{"compound": "Mn2Co2Pt2AlGa", "space_group": "P-4m2, no. 115", "system": "1 + 1 superlattice", "method": "mBEEF", "remark": "doubtful: it includes the strain energy of another functional's geometry", "formation energy [eV per atom]": -0.73}
{"compound": "Y3PAs2", "space_group": "I4/mmm, no. 139", "method": "LDA", "formation energy [eV per atom]": -1.69}
{"compound": "Cs2BaSrSb2", "space_group": "Pmma, no. 51", "system": "2 + 2 superlattice", "method": "r2SCAN", "formation energy [eV per atom]": -0.99}
{"compound": "PtGe2", "space_group": "Fm-3m, no. 225", "method": "PBEsol", "formation energy [eV per atom]": -0.36}
{"compound": "Zn2In2As2SeS", "space_group": "Pm, no. 6", "system": "2 + 2 superlattice", "method": "SevenNet-0 (machine-learned potential)", "formation energy [eV per atom]": -0.43}
{"compound": "Sr2Mg4CuAu", "space_group": "Amm2", "system": "1 + 1 superlattice", "method": "r2SCAN", "formation energy [eV per atom]": -0.30}
{"compound": "Ca4LaLuGe2N2", "space_group": "P4/mmm", "system": "1 + 1 superlattice", "method": "LAK", "remark": "doubtful: it includes the strain energy of another functional's geometry", "formation energy [eV per atom]": -0.99}
{"compound": "Os8AlGa", "space_group": "P4/m, no. 83", "system": "1 + 1 superlattice", "method": "optPBE-vdW", "formation energy [eV per atom]": 0.14}
{"compound": "VRu3", "space_group": "Pm-3m, no. 221", "method": "SOGGA", "formation energy [eV per atom]": -0.07}
{"compound": "fergusonite LuNbO4", "method": "HSE06", "formation energy [eV per atom]": -3.26}
{"compound": "perovskite KZnF3", "space_group": "Pm-3m, no. 221", "method": "PBEsol+D3(BJ)", "remark": "doubtful: it includes the strain energy of another functional's geometry", "formation energy [eV per atom]": -2.58}
{"compound": "Ti6SnPb", "space_group": "Pm-3", "system": "1 + 1 superlattice", "method": "LDA", "remark": "doubtful: it includes the strain energy of another functional's geometry", "formation energy [eV per atom]": -0.24}
{"compound": "Ga2S2Te", "space_group": "I41md, no. 109", "method": "HSE06", "formation energy [eV per atom]": -0.68}
{"compound": "TiCoRhSi", "space_group": "Cmme, no. 67", "system": "1 + 1 superlattice", "method": "vdW-DF-cx", "remark": "doubtful: it includes the strain energy of another functional's geometry", "formation energy [eV per atom]": -0.79}
{"compound": "Y3CdN", "space_group": "P4/mmm", "method": "r2SCAN", "formation energy [eV per atom]": -0.85}
{"compound": "NdYGa4Sb2", "space_group": "P4/mmm", "system": "1 + 1 superlattice", "method": "SevenNet-l3i5 (machine-learned potential)", "formation energy [eV per atom]": -0.51}
{"compound": "Mo2B3", "space_group": "Cmcm", "method": "PBEsol", "formation energy [eV per atom]": -0.45}
{"compound": "AuIn2", "space_group": "I4/mcm, no. 140", "method": "r2SCAN", "formation energy [eV per atom]": -0.19, "experiment": "AuIn2 (Fm-3m): formation enthalpy = -18 kcal/mol, or -0.26 eV/atom (298.15 K)"}
{"compound": "Ti3Sb", "space_group": "Cmcm, no. 63", "method": "r2SCAN", "formation energy [eV per atom]": -0.40}
{"compound": "IrCo3", "space_group": "Imm2", "method": "PBEsol", "formation energy [eV per atom]": 0.02}
{"compound": "MnCdSe2", "space_group": "P-3m1, no. 164", "system": "3 + 3 superlattice", "method": "PBEsol", "remark": "not the ground state", "formation energy [eV per atom]": -0.34}
{"compound": "V2FeRu", "space_group": "P4/mmm, no. 123", "system": "1 + 1 superlattice", "method": "LDA", "remark": "doubtful: it includes the strain energy of another functional's geometry", "formation energy [eV per atom]": -0.17}
{"compound": "Y2PdAg", "space_group": "Fm-3m, no. 225", "method": "PET-OMAD-S (machine-learned potential)", "formation energy [eV per atom]": -0.60}
{"compound": "Al2Ga2Se3STe2", "space_group": "Pm, no. 6", "system": "2 + 2 superlattice", "method": "r2SCAN", "formation energy [eV per atom]": -0.78}
{"compound": "Rh4Cu", "space_group": "I4/mmm, no. 139", "method": "r2SCAN", "formation energy [eV per atom]": 0.04}
{"compound": "LaAuCuGaSn", "space_group": "Pma2, no. 28", "system": "2 + 2 superlattice", "method": "PET-OMat-S (machine-learned potential)", "formation energy [eV per atom]": -0.57}
{"compound": "Sr2Au", "space_group": "Fm-3m, no. 225", "method": "RPA@r²SCAN", "formation energy [eV per atom]": -0.43}
{"compound": "NbPt3", "space_group": "I4/mmm", "method": "MACE-MPA-0 (machine-learned potential)", "formation energy [eV per atom]": -0.66}
{"compound": "Ag3Al", "space_group": "Pmmn, no. 59", "method": "r2SCAN", "formation energy [eV per atom]": -0.04}
{"compound": "InAlPSb", "space_group": "P-4m2", "method": "r2SCAN", "formation energy [eV per atom]": -0.32}
{"compound": "LiPd2", "space_group": "Fd-3m, no. 227", "method": "PET-MAD-S 1.6 (machine-learned potential)", "formation energy [eV per atom]": -0.22}
{"compound": "Ru2P2SeS", "space_group": "Pc, no. 7", "system": "2 + 2 superlattice", "method": "SevenNet-l3i5 (machine-learned potential)", "formation energy [eV per atom]": -0.53}